DFT results

non-crystalline Ga-Zn oxide of metal composition Ga:Zn = 5:1, O atom (neighbours Ga at 1.79 Å (which has 3 O), Ga at 1.82 Å (4 O), Zn at 2.08 Å (5 O); 3.11 Å from the defect) at an O vacancy with one H 2.2 Å away (charge 0; as H on metal; the missing O was bonded to 2 Ga and 1 Zn; the metals nearest to the vacant site are Ga at 1.8 Å, Ga at 2.0 Å, Zn at 2.4 Å, Ga at 3.1 Å and Ga at 3.1 Å) by LAK on r²SCAN geometries (remark: not checked against measurements; a learned potential made the glass; this form is never the stable one in HSE06) -> oxygen-17 isotropic hyperfine coupling (HFC) -13.8 MHz, smallest-magnitude ¹⁷O A-tensor principal component -1.4 MHz, intermediate-magnitude principal value of the ¹⁷O hyperfine tensor -1.9 MHz, ¹⁷O hyperfine principal value (largest in magnitude) -38.1 MHz
a-InGaZnO₄ (low density, 4.75 g/cc), O atom (neighbours Ga at 1.82 Å (which has 4 O), Zn at 1.94 Å (4 O), In at 2.16 Å (3 O); 3.03 Å from the defect) at an O vacancy (charge +1; the missing O was bonded to 2 In and 1 Zn; nearest metals In at 2.1 Å, Zn at 2.4 Å, Zn at 2.8 Å, Zn at 3.7 Å and Ga at 4.0 Å) by r2SCAN meta-GGA (remark: not checked against measurements; a learned potential made the glass; this form is never the stable one in HSE06) -> oxygen-17 isotropic hyperfine coupling (HFC) -89.0 MHz, smallest-magnitude ¹⁷O A-tensor principal component -76.0 MHz, intermediate-magnitude principal value of the ¹⁷O hyperfine tensor -76.0 MHz, ¹⁷O hyperfine principal value (largest in magnitude) -114 MHz
amorphous indium gallium zinc oxide with an atomic ratio of In:Ga:Zn = 10:1:1, O atom (neighbours In at 2.10 Å (which has 4 O), In at 2.11 Å (6 O), In at 2.12 Å (5 O), Zn at 2.49 Å (5 O); 3.54 Å from the defect) at an O vacancy holding one H (charge 0; as H on metal; the missing O was bonded to 2 In and 1 Ga; nearest metals In at 2.1 Å, Ga at 2.2 Å, In at 2.4 Å, Zn at 3.8 Å and In at 3.9 Å) by HSE06 on r²SCAN geometries (remark: not checked against measurements; a learned potential made the glass; it may ionize in a larger cell; this form is never the stable one in HSE06) -> oxygen-17 isotropic hyperfine coupling (HFC) -48.6 MHz, smallest-magnitude ¹⁷O A-tensor principal component -36.0 MHz, intermediate-magnitude principal value of the ¹⁷O hyperfine tensor -36.4 MHz, ¹⁷O hyperfine principal value (largest in magnitude) -73.3 MHz
amorphous In-Ga oxide (In:Ga = 1:2), O atom (neighbours Ga at 1.86 Å (which has 4 O), Ga at 1.97 Å (4 O), Ga at 2.07 Å (5 O); 1.7 Å from the defect) at an O vacancy holding one H (charge 0; as H on metal; the missing O was bonded to 4 Ga; nearest metals Ga at 1.7 Å, Ga at 2.0 Å, Ga at 2.1 Å, Ga at 2.1 Å and Ga at 3.3 Å) by HSE06 on r²SCAN geometries (remark: not checked against measurements; a learned potential made the glass; this form is never the stable one in HSE06) -> oxygen-17 isotropic hyperfine coupling (HFC) -77.0 MHz, smallest-magnitude ¹⁷O A-tensor principal component -60.0 MHz, intermediate-magnitude principal value of the ¹⁷O hyperfine tensor -61.0 MHz, ¹⁷O hyperfine principal value (largest in magnitude) -109 MHz
non-crystalline Ga-Zn oxide of metal composition Ga:Zn = 1:1, O atom (neighbours Ga at 1.87 Å (which has 5 O), Ga at 1.91 Å (3 O), Zn at 1.98 Å (4 O); 2.33 Å from the defect) at an O vacancy holding one H (charge 0; as H on metal; the missing O was bonded to 2 Ga and 2 Zn; nearest metals Ga at 1.7 Å, Ga at 1.9 Å, Zn at 2.2 Å, Zn at 2.4 Å and Zn at 3.5 Å) by HSE06 on r²SCAN geometries (remark: not checked against measurements; a learned potential made the glass; this form is never the stable one in HSE06) -> oxygen-17 isotropic hyperfine coupling (HFC) -42.3 MHz, smallest-magnitude ¹⁷O A-tensor principal component -31.7 MHz, intermediate-magnitude principal value of the ¹⁷O hyperfine tensor -31.8 MHz, ¹⁷O hyperfine principal value (largest in magnitude) -63.6 MHz
amorphous In-Ga-Zn oxide (In:Ga:Zn = 1:2:1), O atom (neighbours Ga at 1.85 Å (which has 4 O), Ga at 1.88 Å (4 O), Zn at 2.05 Å (5 O); 2.89 Å from the defect) at an O vacancy with one H 3.7 Å away (charge 0; as H on metal; the missing O was bonded to 1 In and 2 Ga; the metals nearest to the vacant site are In at 1.7 Å, Ga at 1.8 Å, In at 2.7 Å, Ga at 2.8 Å and Ga at 3.2 Å) by r2SCAN meta-GGA (remark: not checked against measurements; a learned potential made the glass; it may ionize in a larger cell; this form is never the stable one in HSE06) -> oxygen-17 isotropic hyperfine coupling (HFC) -98.0 MHz, smallest-magnitude ¹⁷O A-tensor principal component -87.0 MHz, intermediate-magnitude principal value of the ¹⁷O hyperfine tensor -87.0 MHz, ¹⁷O hyperfine principal value (largest in magnitude) -120 MHz
amorphous indium gallium zinc oxide with an atomic ratio of In:Ga:Zn = 1:3:6, O atom (neighbours Zn at 1.83 Å (which has 2 O), Zn at 1.91 Å (4 O), Zn at 1.96 Å (4 O); 3.29 Å from the defect) at an O vacancy holding one H (charge 0; as H on metal; the missing O was bonded to 2 Ga and 2 Zn; nearest metals Zn at 2.0 Å, Zn at 2.1 Å, Ga at 2.1 Å, Ga at 2.3 Å and Zn at 3.1 Å) by HSE06 on r²SCAN geometries (remark: not checked against measurements; a learned potential made the glass; this form is never the stable one in HSE06) -> oxygen-17 isotropic hyperfine coupling (HFC) -23.2 MHz, smallest-magnitude ¹⁷O A-tensor principal component -12.5 MHz, intermediate-magnitude principal value of the ¹⁷O hyperfine tensor -12.9 MHz, ¹⁷O hyperfine principal value (largest in magnitude) -44.3 MHz